crystal & case & functional & remark & result \\
\hline
adlayer of tmeda on Ni-terminated δ-Ni2Si(100) (axes b < a < c) & 1.57 nm² cell, tmeda: tetramethylethylenediamine & RPBE//rev-vdW-DF2 & not checked against measurements & average adsorption energy per adsorbate at a coverage of 0.6 nm⁻² (negative if bound) -0.85 eV; average adsorption energy per adsorbate at a coverage of 1.3 nm⁻² (negative if bound) -0.67 eV; average adsorption energy per adsorbate at a coverage of 1.9 nm⁻² (negative if bound) 0.16 eV; average adsorption energy per adsorbate at a coverage of 2.5 nm⁻² (negative if bound) 0.43 eV \\
V_O containing one H in amorphous In_3Ga_1Zn_2O_x & charge: +1, H–In bonds: 1.78 Å and 2.29 Å, nearest O to H: 2.52 Å & r2SCAN & a learned potential made the glass; this method's wavenumbers just missed their lab check & frequency of the highest harmonic H mode 1636 cm^-1; net atomic charge of H from Bader analysis -0.43 e \\